First-principles data

compound	system	functional	remark	bond dissociation energy (BDE) at 0 K [eV]
gas-phase dissociation BMe2(NEt2) → BMe2 + NEt2	-	B2GP-PLYP-D3(BJ)//ωB97X-D3(BJ)	not checked against measurements	5.23
reaction PtOCl2(g) → PtCl2(g) + O(g)	-	B2GP-PLYP-D3(BJ)//ωB97X-D3(BJ)	not checked against measurements; a ground state's spin is unsure	2.58
reaction RuF3Cl(g) → RuF2Cl(g) + F(g)	-	r2SCAN-D4//ωB97X-D3(BJ)	not checked against measurements; a ground state's spin is unsure	3.65
gas-phase dissociation BEt2Cl → BEtCl + C2H5	-	r2SCAN-D4//ωB97X-D3(BJ)	not checked against measurements	3.95
the gas-phase dissociation Co(CO)2(NO)(OH2) → Co(CO)(NO)(OH2) + CO	-	B2GP-PLYP-D3(BJ)//ωB97X-D3(BJ)	not checked against measurements	1.53
reaction InCl2(OH2)(g) → InCl(OH2)(g) + Cl(g)	-	B2GP-PLYP-D3(BJ)//ωB97X-D3(BJ)	not checked against measurements	1.98
the gas-phase dissociation RhF2(OH) → RhF(OH) + F	-	ωB97M-V//ωB97X-D3(BJ)	not checked against measurements	2.84
reaction LaCl3(PH3)(g) → LaCl2(PH3)(g) + Cl(g)	-	ωB97M-V//ωB97X-D3(BJ)	not checked against measurements	5.52
the gas-phase dissociation GaH2(NMe2) → GaH(NMe2) + H	-	CCSD(T)//ωB97X-D3(BJ)	not checked against measurements	3.51
gas-phase dissociation InMe2(nPr) → InMe(nPr) + CH3	-	ωB97M-V//ωB97X-D3(BJ)	not checked against measurements	2.74
the gas-phase dissociation Y(MeCp)3 → Y(MeCp)2 + MeCp	-	ωB97M-V//ωB97X-D3(BJ)	not checked against measurements	4.10
gas-phase dissociation RuMeF2 → RuF2 + CH3	-	ωB97M-V//ωB97X-D3(BJ)	not checked against measurements	1.98
gas-phase dissociation MoCpMe2 → MoMe2 + Cp	-	PBE0-D3(BJ)//ωB97X-D3(BJ)	not checked against measurements; a ground state's spin is unsure	3.18
gas-phase dissociation SiCl2(NHMe2) → SiCl2 + HNMe2	-	PBE0-D3(BJ)//ωB97X-D3(BJ)	not checked against measurements	1.25
reaction SiH2FCl(g) → SiH2F(g) + Cl(g)	-	CCSD(T)//ωB97X-D3(BJ)	not checked against measurements	4.89
unimolecular gas-phase decomposition of Ni(C2H4)(CO) to Ni(C2H4) + CO	-	r2SCAN-D4//ωB97X-D3(BJ)	not checked against measurements	2.48
the gas-phase dissociation GeH2(NHMe2) → GeH(NHMe2) + H	-	ωB97M-V//ωB97X-D3(BJ)	not checked against measurements	3.03
reaction Si2H3(g) → SiHSiH(g) + H(g)	parent molecule: disilenyl radical	PBE0-D3(BJ)//ωB97X-D3(BJ)	not checked against measurements	2.14
gas-phase dissociation CuMe → Cu + CH3	-	PBE0-D3(BJ)//ωB97X-D3(BJ)	not checked against measurements	2.30
gas-phase dissociation ZnCl2(NMe3) → ZnCl(NMe3) + Cl	-	ωB97M-V//ωB97X-D3(BJ)	not checked against measurements	4.71
gas-phase dissociation TiF4(NMe3) → TiF3(NMe3) + F	-	PBE0-D3(BJ)//ωB97X-D3(BJ)	not checked against measurements	5.27
gas-phase dissociation GeMe2F → GeMeF + CH3	-	r2SCAN-D4//ωB97X-D3(BJ)	not checked against measurements	1.64
the gas-phase dissociation ClNO → NO + Cl	-	CCSD(T)//ωB97X-D3(BJ)	not checked against measurements	1.53
gas-phase dissociation GeH3Et → GeH3 + C2H5	-	PBE0-D3(BJ)//ωB97X-D3(BJ)	not checked against measurements	3.05
unimolecular gas-phase decomposition of GaCl(NH3) to GaCl + NH3	-	PBE0-D3(BJ)//ωB97X-D3(BJ)	not checked against measurements	0.42
the gas-phase dissociation Ru(CO)4(NMe3) → Ru(CO)4 + NMe3	-	PBE0-D3(BJ)//ωB97X-D3(BJ)	not checked against measurements	1.02
gas-phase dissociation Ir(MeCp) → Ir + MeCp	-	ωB97M-V//ωB97X-D3(BJ)	not checked against measurements; includes a large, rough spin-orbit shift	2.83
gas-phase dissociation GeCl3(NMe2) → GeCl3 + NMe2	-	B2GP-PLYP-D3(BJ)//ωB97X-D3(BJ)	not checked against measurements	3.15
gas-phase dissociation nacnac → CH3NC(CH3)CHC(CH3)NCH2 + H	parent molecule: the neutral radical of the N,N'-dimethyl-2,4-pentanediiminato ligand	ωB97M-V//ωB97X-D3(BJ)	not checked against measurements	2.06
gas-phase dissociation Se(NMe2)(OH) → Se(OH) + NMe2	-	r2SCAN-D4//ωB97X-D3(BJ)	not checked against measurements	2.07
reaction AsOBr3(g) → AsOBr2(g) + Br(g)	-	ωB97M-V//ωB97X-D3(BJ)	not checked against measurements	2.09
gas-phase dissociation MoCpCl(CO) → MoCp(CO) + Cl	-	r2SCAN-D4//ωB97X-D3(BJ)	not checked against measurements; a ground state's spin is unsure	4.64